Computed values

r²SCAN gives Cu₃TaNbO₈ in P1, no. 1 (remark: not the ground state) a ΔH_f of -1.93 eV per atom.
PBEsol gives CaScNi₂Al₄ in Amm2, no. 38 a ΔH_f of -0.55 eV per atom.
r²SCAN predicts that KRuO₃ in P2₁/c, no. 14 has a ΔH_f of -1.35 eV per atom.
r²SCAN gives Li₂H₆PtO₆ in P3̄, no. 147 (remark: doubtful: it includes the strain energy of another functional's geometry) a ΔH_f of -1.26 eV per atom.
r²SCAN gives Co₂PtNi₃Al₆ in P2/m, no. 10 a ΔH_f of -0.69 eV per atom.
HSE06 predicts that InBiSe2 in R-3m (remark: doubtful: it includes the strain energy of another functional's geometry) has a ΔH_f of -0.37 eV per atom.
N12 predicts that IrRhNi₂Al₄ in P4/mmm, no. 123 (remark: doubtful: it includes the strain energy of another functional's geometry) has a ΔH_f of -0.85 eV per atom.
SCAN+rVV10 gives Cs2PoCl2Br4 in I4/mmm (remark: doubtful: it includes the strain energy of another functional's geometry) a ΔH_f of -1.52 eV per atom.
PBEsol gives Ti₃Rh₃Pt₃Cu₂Pd in P1̄, no. 2 a ΔH_f of -0.71 eV per atom.
LDA gives Bi₄Ta₂O₁₁ in P1̄, no. 2 (remark: doubtful: it includes the strain energy of another functional's geometry) a ΔH_f of -2.25 eV per atom.
HSE06 gives Li₂TeF₆ in P3̄1m, no. 162 (remark: doubtful: it includes the strain energy of another functional's geometry) a ΔH_f of -2.49 eV per atom.
PBEsol predicts that In₆AlGaAs₆P₂ in I4/mmm, no. 139 has a ΔH_f of -0.05 eV per atom.